DFT results

amorphous InGaZnO_x (In/Ga/Zn molar ratio 2/2/1), 14 Zn atoms, melt-quench model no. 1, without defects / r²SCAN (remark: not checked against measurements; a learned potential made the glass) / standard deviation over atoms of the initial-state Zn 1s shift 0.22 eV / lowest initial-state Zn 1s binding-energy shift (relative to their mean) -0.37 eV / highest initial-state Zn 1s binding-energy shift (relative to their mean) 0.36 eV
amorphous InGaZnO4 quenched at 3 K/ps, 24 Zn atoms, melt-quench model no. 1, without defects / r²SCAN (remark: not checked against measurements; a learned potential made the glass) / standard deviation over atoms of the initial-state Zn 1s shift 0.24 eV / lowest initial-state Zn 1s binding-energy shift (relative to their mean) -0.59 eV / highest initial-state Zn 1s binding-energy shift (relative to their mean) 0.37 eV
amorphous InGaZnO_x (In/Ga/Zn molar ratio 1/3/6), 42 Zn atoms, melt-quench model no. 2, without defects / r²SCAN (remark: not checked against measurements; a learned potential made the glass) / standard deviation over atoms of the initial-state Zn 1s shift 0.35 eV / lowest initial-state Zn 1s binding-energy shift (relative to their mean) -0.91 eV / highest initial-state Zn 1s binding-energy shift (relative to their mean) 0.66 eV